Calculated properties

Task: estimate the DFT (r2SCAN) result for La3Fe2Sn4 (No. 12).
Answer: mean net atomic charge of La from Bader analysis 1.39 e, mean net atomic charge of Fe from Bader analysis -0.07 e and mean net atomic charge of Sn from Bader analysis -1.00 e